We ran r2SCAN-L on a neutral palladium vacancy defect (site 5 of 5) in HfPd₁₄Ag [P4/mmm] (32-site supercell) and found that its density of states within about 0.4 eV of the Fermi level is 1.091 states/eV per atom.